Simulation summary

| Crystal | Case | Functional | Remark | −E_form per atom of the adsorbed cluster, relative to isolated adatoms (positive = stable) [eV] | Energy required to detach a single atom from the cluster onto the bare surface as an isolated adatom [eV] | Formation energy per atom with respect to bulk metal [eV] | E_b = (E_slab + n E_atom − E_cluster/slab)/n [eV] | Energy to split into supported clusters of 2 and 2 atoms [eV] |
|---|---|---|---|---|---|---|---|---|
| 4-atom Cu cluster on the TiN(111) surface terminated with a monolayer of O substituting for the next N layer | lowest-energy structure found, unreacted with the surface | RPBE | the same calculation in r2SCAN+rVV10 missed its lab check; an idealized termination | 0.78 | 0.89 | 1.18 | 1.86 | 2.01 |